DFT results

Within HSE06 + spin-orbit coupling, hole carriers in NH4Be2(BO3)F2 (R3) is found to have a Seebeck coefficient at 600 K (doping 1e+18 per cm³) of 788 μV/K, a Seebeck coefficient at 600 K (doping 1e+19 per cm³) of 590 μV/K, a Seebeck coefficient at 600 K (doping 1e+20 per cm³) of 392 μV/K and a Seebeck coefficient at 600 K (doping 1e+21 per cm³) of 196 μV/K. Within HSE06 + spin-orbit coupling, hole carriers in Ru2Ge3 (P-4c2) is found to have a Seebeck coefficient at 600 K (doping 1e+18 per cm³) of 423 μV/K, a Seebeck coefficient at 600 K (doping 1e+19 per cm³) of 231 μV/K and a Seebeck coefficient at 600 K (doping 1e+20 per cm³) of 79 μV/K. Electrons in CaGeN2 (I-42d) was studied in HSE06 + spin-orbit coupling, where its Seebeck coefficient at 600 K (doping 1e+18 per cm³) equals -432 μV/K, its Seebeck coefficient at 600 K (doping 1e+19 per cm³) equals -239 μV/K and its Seebeck coefficient at 600 K (doping 1e+20 per cm³) equals -85 μV/K. Electrons in La2HfN2S2 (I4/mmm) was studied in HSE06 + spin-orbit coupling, where its Seebeck coefficient at 600 K (doping 1e+18 per cm³) equals -552 μV/K, its Seebeck coefficient at 600 K (doping 1e+19 per cm³) equals -357 μV/K, its Seebeck coefficient at 600 K (doping 1e+20 per cm³) equals -174 μV/K and its Seebeck coefficient at 600 K (doping 1e+21 per cm³) equals -57 μV/K.